With r2SCAN+rVV10 with HSE06 band edges, we obtain for interstitial Cd in KCdSb in P4/nmm (remark: further charges may be stable) a N_unpaired (q = +1) of 1 and a N_unpaired (q = 0) of 0.00.
Calculations on a C atom occupying an O lattice site paired with a Si atom occupying a Ga lattice site in monoclinic gallium(III) oxide with HSE06 hybrid DFT yield a binding energy (energy cost of separating the pair) for C(O)^× + Si(Ga)^• -> (C(O)-Si(Ga))^• of -0.15 eV, a binding energy (energy cost of separating the pair) for C(O)′ + Si(Ga)^• -> (C(O)-Si(Ga))^× of 0.53 eV and a binding energy (energy cost of separating the pair) for C(O)′′ + Si(Ga)^• -> (C(O)-Si(Ga))′ of 0.90 eV.